crystal & space group & system & theory & remark & result \\
\hline
α-aluminum fluoride & - & substitutional tantalum impurity at the aluminum site & r2SCAN & - & r$_{min}$(Ta–F), charge state q = -2 2.01 Å; off-center distance of the Ta dopant, charge state -2 0.61 Å \\
F-atom loss on electron ionization of gaseous CHF$_{2}$CF$_{2}$ (products: C$_{2}$HF$_{3}$⁺ + F + 2 e⁻) & - & parent molecule: 1,1,2,2-tetrafluoroethyl radical & CCSD(T)//ωB97X-D3(BJ) & not checked against measurements & thermochemical threshold at 0 K 12.57 eV \\
reaction Mo((CH3)3CN)2(N(CH3)2)2* → Mo(CH3C(CH2)(CH3)N)((CH3)3CN)(N(CH3)2)2* + H* on Mo(110) precovered with 24.0 B per nm² & - & supercell area of 1.75 nm² & rev-vdW-DF2 & this method missed its lab check on clean surfaces' barriers; the search may have missed a lower arrangement of the layer; it binds differently on the clean surface & change in transition-state energy from the clean surface, with both energies relative to the gas 1.51 eV \\
clean Si(001)-2x1 & - & reaction Ge2H6(g) → Ge2H5* + H* (dissociative adsorption) at the two atoms of one dimer (bare Si and bare Si), 2.36 nm² supercell & transition-state theory on HSE06-D3(BJ)//r²SCAN+rVV10 & r2SCAN+rVV10 missed its lab check on barriers & log10 r (r in s⁻¹ per free site), from the gas phase at 1 Torr and 600 °C 4.1; log10 r (r in s⁻¹ per free site), from the gas phase at 1 Torr and 800 °C 3.6; log10 r (r in s⁻¹ per free site), from the gas phase at 1 Torr and 1000 °C 3.3; base-10 logarithm of the rate constant (s⁻¹) at 400 °C, with the adsorbed state as the initial state 9.6; base-10 logarithm of the rate constant (s⁻¹) at 600 °C, with the adsorbed state as the initial state 10.1; base-10 logarithm of the rate constant (s⁻¹) at 800 °C, with the adsorbed state as the initial state 10.5 \\
oxygen vacancy in Ru(0001)/a-Al$_{2}$O$_{3}$/Ru(0001) stack & - & distance to the outermost electrode plane 3.6 Å, interface 2, in am-Al$_{2}$O$_{3}$, coordination 3 Al, sheet density 10.5×10¹³ cm⁻² & HSE06 & one site in one model; run without spin; unstable Bader basins & change in the electrode's Bader electron count caused by the defect 0.06 \\
Pt_3/ML-WS$_{2}$ (ML = monolayer) & - & adsorbed without reacting with the surface & PBEsol & the same calculation in r2SCAN+rVV10 missed its lab check & energy of the heaped or upright form less the flat-lying form -0.71 eV \\
RbAu$_{3}$Ga$_{2}$ & No. 62 & crystal structure from r²SCAN, cell edges b, c, a in order of increasing length & HSE06 & - & areal ballistic conductance for transport normal to the (111) plane 0.273 ×10¹⁵ S/m² \\
gaseous NiCl2(PH3) & - & name: dichloro(phosphine)nickel & ωB97M-V//ωB97X-D3(BJ) & - & energy change of the anion on relaxation from the neutral geometry -0.24 eV \\